Computed values

formula & case & theory & remark & result \\
\hline
bare Ru(0001) & reaction MoO2Cl2 → MoO2Cl* + Cl* at a full inhibitor layer of acetylacetone (enol) (bound by Hacac → C5H7O2* + ½ H2; 2.5 per nm²), 1.57 nm² cell & optB88-vdW//r2SCAN+rVV10 & not checked against measurements; other bonds change too & ΔEr for forming the adsorbed products from the non-interacting reactants -0.89 eV \\
N(CH3)2* → CH3NCH2* + H* on Mo(110) & - & rev-vdW-DF2 & not checked against measurements & surface reaction energy ΔE, each adsorbate in its own cell -0.80 eV \\